Computed values

With GAM, we obtain for SiAs (I4mm) a basal-plane ρλ of 8.159 10⁻¹⁶ Ω m² and a ρ0λ along c of 78.93 10⁻¹⁶ Ω m².
With PET-MAD-S 1.6+D3(BJ) (machine-learned potential), we obtain for Al4PAs3 (P-4m2) (+2% biaxial strain in the (001) plane) an average lattice thermal conductivity at 300 K of 56.98 W m-1 K-1, a κ_lat ⊥ c at 300 K of 63.33 W m-1 K-1, a κph ∥ c at 300 K of 44.26 W m-1 K-1 and an isotopically pure lattice thermal conductivity κ_pure at 300 K, averaged over x, y and z of 56.98 W m-1 K-1.
With HSE06, we obtain for Mg3BN3 (P4/mmm) (+3% biaxial strain in the (001) plane) a calculated lowest direct bandgap of 1.198 eV.
Calculations on B6AsP3Sb2 (P1) with r2SCAN yield an electron effective mass m* of 0.29 mₑ.